First-principles data

Formula & Case & Theory & Remark & Vibrational frequency of O in the fixed host (lowest of three modes) [cm⁻¹] & Vibrational frequency of O in the fixed host (middle of three modes) [cm⁻¹] & Vibrational frequency of O in the fixed host (highest of three modes) [cm⁻¹] \\
\hline
one oxygen atom introduced into the amorphous Ta36Si14N50 structure & in one cell, at the most stable site, with nearby atoms Si 1.73, Ta 2.00, Ta 2.64 Å away & r²SCAN & a learned potential made the glass & 278 & 499 & 532 \\
subsurface interstitial O under the Si-terminated IrSi(011) surface & axes b < a < c, 1.3 O atoms/nm², most stable site 2.15 to 4.3 Å deep & rev-vdW-DF2 & a whole plane shifted sideways, so it may depend on the slab's size & 226 & 323 & 686 \\